DFT results

When the (001) surface of BaFe2(P2O7)2 (space group P-1) (ending in O over PO, from the bulk band edges) is calculated with r²SCAN+U, the IP is 9.97 eV.
When a beryllium atom occupying an indium lattice site in IGZO (space group R3m, no. 160) (in the growth that favours it most) is calculated with r²SCAN with HSE06 band edges (remark: further charges may be stable), the defect formation energy ΔH_D,q (q = +3, E_F = E_V) is 1.74 eV, the defect formation energy ΔH_D,q (q = +2, E_F = E_V) is 1.93 eV, the defect formation energy ΔH_D,q (q = +1, E_F = E_V) is 2.81 eV, the defect formation energy ΔH_D,q (q = 0, E_F = E_V) is 3.62 eV and the defect formation energy ΔH_D,q (q = -1, E_F = E_V) is 4.60 eV.